Computed values

| Compound | Symmetry | Theory | DMFT magnetic-ion character of the band-edge states (lesser of the two edge values, 0 if there is no gap or a broad band defines it) [%] |
|---|---|---|---|
| FeIr4 | I4/m | PBEsol+DMFT at 600 K with a fixed double counting | 0.00 |